{"compound": "Hf1 Rh3", "space_group": "Pm-3m", "method": "PBEsol+DMFT", "calculated energy gap [eV]": 0.00, "measured": "band gap 0 eV (Cu3Au type, a metal, no gap)"}
{"compound": "Pb5S2Se3", "space_group": "Immm", "system": "(001) surface, 10.6 Å film", "method": "HSEsol", "calculated Eg (direct) [eV]": 0.352}
{"compound": "RbK5P2", "space_group": "P3m1", "system": "(11-20) surface, 14.1 Å film", "method": "vdW-DF-cx", "E_vac − E_CBM [eV]": 1.18}
{"compound": "Ca1 Ga1 Ir2 Y1", "space_group": "Imm2", "system": "(100) surface plane, 10.1 Å film", "method": "r2SCAN+D3(BJ)", "E_vac − EF [eV]": 3.32}
{"compound": "YSc3Pd8Cu4", "space_group": "Immm", "method": "r²SCAN", "mean separation ⟨d⟩ between yttrium and its 12 closest neighbors [Å]": 2.855}
{"compound": "copper antimony disulfide", "space_group": "C2/c", "method": "r²SCAN", "remark": "doubtful: it includes the strain energy of another functional's geometry", "formation energy [eV/atom]": -0.17, "measured": "CuSbS2 (Pnma): formation enthalpy -0.308 eV/atom (298 K, EMF)"}
{"compound": "Cu4 Mo1 Pt6 W1", "space_group": "I4/mmm", "method": "EAM (force field)", "K0 [GPa]": 194}
{"compound": "CuAs7PS7Br", "space_group": "P21/c", "system": "Se substituting for Br, 1 in 4", "method": "DFT-LDA", "substitution energy E_sub [eV]": 1.90}
{"compound": "O6 Ta2 V1", "space_group": "P4_2/mnm", "method": "GGA-PBEsol", "remark": "not the ground state; doubtful: the moment doesn't fit the electron count, so bands are partly filled on this k-mesh", "calculated widest band gap in the vicinity of the Fermi level [eV]": 2.064, "calculated energy of the lowest unoccupied state relative to the highest occupied state [eV]": 0.000}
{"compound": "Ag1 Hf2 Pd3", "space_group": "P4mm", "system": "(110) surface plane, 7.3 Å film", "method": "HSE", "calculated energy gap [eV]": 0.00}
{"compound": "AuCu2Sn3", "space_group": "R-3c", "system": "neutral Sn vacancy, 24-atom cell, from the pure elements", "method": "GGA-PBEsol", "energy of formation [eV]": 1.70}
{"compound": "Hg2 S4 Si1", "space_group": "I-42m", "system": "(101) surface plane, 15.1 Å film", "method": "rMS-RPBEl", "remark": "doubtful: it includes the strain energy of another functional's geometry", "surface energy σ [J m⁻²]": 0.00}
{"compound": "In3 Ir2", "system": "slab cut parallel to the (0001) plane, about 11 Å thick, with Zn for the outermost In", "method": "HSE", "E_vac − EF [eV]": 4.14}
{"compound": "Ba3Sr3Sn2Te8", "space_group": "Pm", "method": "DFT-LDA", "remark": "doubtful: it includes the strain energy of another functional's geometry", "formation energy [eV/atom]": -1.41}
{"compound": "La5 Pt2 Sn1", "space_group": "Fmmm", "system": "La_Pt^0 (site 1 of 2), 32-atom cell", "method": "r²SCAN", "density of electronic states g(E) within roughly 0.4 eV on either side of the Fermi level [states/eV per atom]": 0.968}
{"compound": "Hf1 Mo3 Se2 Te6", "space_group": "P3m1", "system": "Bi_Te (site 5 of 6), 1 in 24", "method": "BEEF-vdW", "density of electronic states g(E) within roughly 0.4 eV on either side of the Fermi level [states/eV per atom]": 0.349}